* (0001)-oriented wurtzite Al0.67Sc0.33N between short-circuited titanium-terminated TiN(111) electrodes, 8 cation planes thick, ordered alloy with zigzag chains of the rarer cation, rock-salt TiN strained to fit the film, single domain, with 1/3 F added for each outermost cation at its top interface, polarized toward the top interface, at the interface that the polarization points away from: r2SCAN+rVV10 (remark: not checked against measurements; the electrode is strained by up to 5.6%) areal density of N(film)–Ti(electrode) contacts 25.3 per nm², closest N(film)···Ti(electrode) contact 2.23 Å, mean contact distance d(N_film–Ti_electrode) 2.31 Å, areal density of Al(film)–Ti(electrode) contacts 14.5 per nm², closest Al(film)···Ti(electrode) contact 2.63 Å, mean contact distance d(Al_film–Ti_electrode) 2.86 Å